Simulation summary

Formula  System  Method  Remark  Result
α-cristobalite SiO2(101) with 4.9 single silanols per nm²  reaction O-Al(iBu)2* + H2O → O-Al(iBu)(OH)* + isobutane (co-reactant's ligand exchange; following O-H* + Al(iBu)3 → O-Al(iBu)2* + isobutane; the grafted Al is bonded to one O and one OH of the surface), 1.63 nm² cell  r²SCAN+rVV10  this method missed its lab check on barriers  activation barrier (from the adsorbed state) 0.60 eV; transition-state energy (relative to the separated reactants) -0.37 eV; reverse barrier (from the adsorbed products) 1.11 eV
Ge(100)-(2×1) passivated with one I per dimer atom (two per dimer)  etch step (*Ge)2(*GeI)GeI + Br(g) → (*Ge)2GeIBr + *GeI• (Br• breaking the Ge-Ge dimer bond), A = 1.28 nm² per surface cell  rev-vdW-DF2//r²SCAN+rVV10  r2SCAN+rVV10 missed its lab check on barriers; its electronic state is in doubt; semilocal DFT tends to lower or remove radicals' barriers; the etchant has already bound at the start; the saddle may be that of another motion  activation barrier (from an intermediate) 0.36 eV